| formula | symmetry | system | method | remark | result | observed |
|---|---|---|---|---|---|---|
| Bi3SbTe6 | No. 166 | under 2 GPa | HSE06 hybrid DFT | - | calculated band gap 0.53 eV | - |
| Ti2Te | No. 63 | - | BEEF-vdW | doubtful: it includes the strain energy of another functional's geometry | formation energy -0.34 eV/atom | - |
| SC16 aluminum arsenide | - | in the unit cell of GaAs | r2SCAN meta-GGA | - | Poisson's ratio (Hill average) 0.223; longitudinal speed of sound in a polycrystal 5.949 km/s; transverse speed of sound in a polycrystal 3.552 km/s; elastic Debye temperature 423.6 K | unstrained AlAs (F-43m): Poisson's ratio = 0.27, longitudinal speed of sound = 5.7 km/s (approximate, derived from GaAs/AlAs superlattice line frequencies with elastic model, along growth axis, Raman folded acoustic phonons); unstrained AlAs (sphalerite, F-43m): Debye temperature = 417 K |
| CsScTe2 | No. 194 | - | SevenNet-0 (machine-learned potential) | - | formation energy -1.29 eV/atom | - |
| C6H8N2O2 | No. 14 | - | r²SCAN+D3(BJ) | - | calculated band gap 2.39 eV | - |
| Ta6PdPt | No. 200 | - | DFT-LDA | - | density of states within about 0.2 eV of the Fermi level 1.078 states/eV per atom | - |
| RuNi6Cu5 | Immm | - | DFT (PBEsol) | - | density 9.681 g/cm³; mean distance to the nearest neighbour 2.475 Å; lattice constant a 3.534 Å; lattice constant b 7.023 Å; lattice constant c 10.66 Å; mean distance from the Ru site to its 12 nearest neighbours 2.502 Å | - |
| LaMg5Ga2 | No. 71 | - | SevenNet-0 (machine-learned potential) | - | formation energy -0.25 eV/atom | - |
| B5PN2Sb2 | Imm2 | - | r2SCAN meta-GGA | - | density 5.131 g/cm³; mean distance to the nearest neighbour 1.890 Å; lattice constant a 3.173 Å; lattice constant b 3.184 Å; lattice constant c 22.84 Å; mean distance from the N site to its 4 nearest neighbours 1.790 Å | - |
| CsRb2TcO4 | I-4 | - | DFT (PBEsol) | - | volume 21.9 Å³/atom | - |
| C26H12F2N2O4 | P21/c | at 1 GPa | HSE06+D3 | - | calculated smallest direct gap 2.407 eV | - |
| ordered Ta0.5Nb0.5Pt2 | No. 164 | - | r2SCAN meta-GGA | - | density of states within about 0.4 eV of the Fermi level 1.022 states/eV per atom | - |